{"formula": "amorphous SiO2 with 4.1 OH per nm²", "case": "band of the Si-O stretch of OH bonded to Si (mixed with the motion of the slab's own bonds; symmetric Si-O stretch of OH bonded to Si; 4 modes per cell) at the reacting site before the step O-H* + HfCl4 → O-HfCl3* + HCl, 1.5 nm² cell", "xc": "r2SCAN+rVV10", "remark": "not checked against measurements; one small patch, and a learned potential made the glass", "infrared intensity (per cell, field normal to the surface) [km/mol]": 250}
{"formula": "H-covered Si(110)", "case": "band of the bend of SiH bonded to Ge and two Si (4 modes per cell) at the reacting site before the step H* + H* → H2(g) (at two bonded surface atoms (Si-H and Ge-H)), 1.3 nm² cell", "xc": "rev-vdW-DF2", "remark": "not checked against measurements", "infrared intensity (per cell, field normal to the surface) [km/mol]": 1.6}